Computed values

ωB97X-D3(BJ) run on product complex of the gas-phase ligand exchange Nb(N(CH3)2)5 + Al(CH3)3 → Nb(N(CH3)2)4(CH3) + Al(N(CH3)2)(CH3)2, spin singlet finished: r(Nb–N) of the scissile bond = 2.37 Å, Mayer bond index of the Nb-N bond that the reaction cleaves = 0.42, r(Al–C) of the scissile bond = 3.38 Å, Mayer bond index of the Al-C bond that the reaction cleaves = 0.00, r_Nb–C (bond formed during the reaction) = 2.23 Å, MBO(Nb–C) for the bond formed during the reaction = 1.10